RbCaVF6 in Imma
functional: r²SCAN+U
computed band gap: 1.87 eV

La5Au3 in #12
functional: r2SCAN
nearest neighbours (La–Au): 2.97 Å